DFT results

crystal & space group & functional & HSE06 Fermi surface complexity factor for electrons & HSE06 electron effective mass along the lightest direction [m_0] & effective mass m* of electrons along the axis of largest mass from the HSE06 hybrid functional [m_0] & smallest HSE06 direct gap between the first and second conduction bands near the band edge [eV] & assured electron Fermi-surface complexity factor Nv*K* at the HSE06 level & assured electron density-of-states effective mass (HSE06) [m_0] \\
\hline
ScAlCO & #166 & HSE & 6.1 & 0.35 & 2.33 & 0.70 & 6.1 & 1.61 \\
CuGa2AsS2 & I-4m2 & HSE & 0.9 & 0.17 & 0.19 & 1.7 & 0.9 & 0.16 \\
GeOsS & #31 & HSE & 1.3 & 0.38 & 1.32 & 0.53 & 1.3 & 0.82 \\
wurtz-stannite Cu2HgSiSe4 & - & HSE & 0.9 & 0.12 & 0.15 & 0.63 & 0.9 & 0.12 \\
Sb2O3 & #227 & HSE & 1.9 & 0.62 & 0.62 & 0.00 & 1.9 & 0.95 \\
sodium bismuth selenide (NaBiSe2) & #166 & HSE & 1.4 & 0.17 & 1.19 & 1.72 & 1.4 & 0.29 \\
AlSi8As & R3m & HSE & 13.3 & 0.24 & 34.07 & 0.29 & 13.3 & 2.05 \\
Pb2TeI2 & #166 & HSE & 2 & 0.13 & 3.01 & 1.22 & 2 & 0.32 \\
ZnBe2Te3 & Cmc21 & HSE & 10.6 & 0.30 & 1.17 & 0.22 & 2.3 & 0.67 \\
copper mercury gallium sulfide (CuHg2GaS4) & #82 & HSE & 0.9 & 0.12 & 0.13 & 2.22 & 0.9 & 0.12 \\